Task: estimate the vdW-DF result for a 2D slab of MoW2S3Se3 (remark: doubtful).
Answer: valence band maximum below the vacuum level 5.5 eV

Q: What does PW91 give for a 2D slab of GeSSe (remark: doubtful)?
A: The valence band maximum below the vacuum level is 5.7 eV.

Q: What does rVV10 give for a 2D slab of PbSe (uniaxial strain of -1% in the sheet plane, transverse to the shortest primitive vector)?
A: The valence band maximum below the vacuum level is 4.6 eV.

Q: What does RPBE give for a 2D slab of WTe2?
A: The valence band maximum below the vacuum level is 4.6 eV.

Q: What does LDA give for a 2D slab of MoCu2S4?
A: The valence band maximum below the vacuum level is 5.9 eV.

Task: estimate the PBE result for a 2D slab of GeSe (uniaxially strained in-plane by +1.6%, normal to a shortest lattice vector, remaining dimensions unchanged) (remark: doubtful).
Answer: valence band maximum below the vacuum level 6.0 eV

Q: What does r2SCAN give for a 2D slab of ZrTe2I2?
A: The valence band maximum below the vacuum level is 5.6 eV.

Task: estimate the PBEsol result for a 2D slab of Sn5CdO6 (lattice parameters set to MgSn5O6 values) (remark: doubtful).
Answer: valence band maximum below the vacuum level 5.0 eV

Q: What does RPBE give for a 2D slab of HfSTe (remark: doubtful)?
A: The valence band maximum below the vacuum level is 4.6 eV.

Q: What does LDA give for a 2D slab of Pb2ZnO3 (lattice parameters set to ZnSn2O3 values)?
A: The valence band maximum below the vacuum level is 4.1 eV.

Q: What does LDA give for a 2D slab of BiSbSe3 (remark: doubtful)?
A: The valence band maximum below the vacuum level is 5.7 eV.

Q: What does PBE give for a 2D slab of InS (lattice parameters set to InSe values)?
A: The valence band maximum below the vacuum level is 6.1 eV.

Q: What does r2SCAN give for a sheet of ZrSnS4 (on the lattice of ZrSnSe4)?
A: The valence band maximum below the vacuum level is 7.0 eV.

Task: estimate the HSE06@PBE result for a 2D slab of ZrSSe (remark: doubtful).
Answer: valence band maximum below the vacuum level 6.2 eV

Task: estimate the HSE06 result for a sheet of GeSb2Se2Te2 (+1.5% uniaxial strain along a shortest lattice vector) (remark: doubtful: the step to a band edge, which was taken from another method's bands, may not hold here).
Answer: valence band maximum below the vacuum level 5.8 eV

Task: estimate the PBEsol result for a sheet of In2GaAl3S9 (on the lattice of In2GaSb3S9) (remark: doubtful).
Answer: valence band maximum below the vacuum level 6.8 eV